DFT results

compound; space group; system; theory; result
KCu2S2; I4/mmm; -; rev-vdW-DF2; calculated band gap 0.0 eV
InWO3; Pm-3m; wavelength: 633, thickness: 10; PBEsol, from the optical spectrum; plasma energy of the free electrons 5.16 eV
Cs2IrTlH6; Fm-3m; -; r²SCAN; mean electron effective mass 0.54 electron masses
Tl2HgHfSe4; C2/c; -; r²SCAN; net magnetic moment 0.0 μB per atom
Sb2SeI; P-3m1; -; rev-vdW-DF2; "density 5.73 g/cm³; energy above competing phases 26 meV/atom; states at Fermi level 0.01 per eV per atom"
SbCO2I3; R32; -; r²SCAN+D4; "density 4.21 g/cm³; energy above competing phases 134 meV/atom; states at Fermi level 0.00 per eV per atom"
LiVIrIn; F-43m; -; r²SCAN; formation energy -0.4 eV per atom
dilithium disulfide; P6_3/mmc; -; r²SCAN+rVV10; "density 2.01 g/cm³; energy above competing phases 56 meV/atom; cohesive energy 3.43 eV/atom"